First-principles data

Co2Pt, slab model of the (110) surface, about 7 Å thick ({100} on the underlying cubic axes), with Rh for the outermost Co by DFT-PBEsol => work function 5.3 eV
Ge3Mn5 [Im-3m] by DFT-PBEsol => enthalpy of formation -0.1 eV/atom